Computed values

formula, space group, method, remark, E_form [eV per atom]
cesium strontium fluoride (CsSrF₃), "Pm-3m, no. 221", DFT-PBE, doubtful: it includes the strain energy of another functional's geometry, -3.39